First-principles data

[optB86b-vdW] tetragonal ThNBr (P4/nmm, no. 129): magnetic moment per atom = 0.00 Bohr magnetons per atom
[r2SCAN+rVV10] tetragonal GdOI (P4/nmm, no. 129): magnetic moment per atom = 0.00 Bohr magnetons per atom
[r²SCAN] hexagonal Al(IO3)3 (P6_3, no. 173): magnetic moment per atom = 0.00 Bohr magnetons per atom
[r2SCAN+rVV10] orthorhombic CsTh2Te6 (Amm2, no. 38): magnetic moment per atom = 0.00 Bohr magnetons per atom
[BEEF-vdW] rhombohedral LaYCI2 (R3m, no. 160): magnetic moment per atom = 0.00 Bohr magnetons per atom
[r²SCAN] tetragonal CaAg2Ge2 (I4/mmm, no. 139): magnetic moment per atom = 0.00 Bohr magnetons per atom
[GGA-PBEsol] rhombohedral Al2ReO3(CN)3 (R3, no. 146): magnetic moment per atom = 0.00 Bohr magnetons per atom
[GGA-PBE] Os2VGa (Fm-3m): magnetic moment per atom = 0.00 Bohr magnetons per atom
[r2SCAN+rVV10] hexagonal CsYTe2 (P6_3/mmc, no. 194): magnetic moment per atom = 0.00 Bohr magnetons per atom
[r2SCAN+rVV10] trigonal K2AuBi (P-3m1, no. 164): magnetic moment per atom = 0.00 Bohr magnetons per atom
[r²SCAN] Na2PdS2 (Cmc21): magnetic moment per atom = 0.00 Bohr magnetons per atom
[r²SCAN] trigonal CaIr2As2 (P3_221, no. 154): magnetic moment per atom = 0.00 Bohr magnetons per atom
[r2SCAN+rVV10] tetragonal Bi2CuO2I3 (P4/nmm, no. 129): magnetic moment per atom = 0.00 Bohr magnetons per atom
[r2SCAN+D4] Cu(IO3)2 (P21) (remark: the magnetic order is undecided): magnetic moment per atom = 0.11 Bohr magnetons per atom
[r2SCANh] orthorhombic Cs3TaS4 (Pnma, no. 62): magnetic moment per atom = 0.00 Bohr magnetons per atom
[GGA-PBE] Rb2LiAlSb2 (P-4m2): magnetic moment per atom = 0.00 Bohr magnetons per atom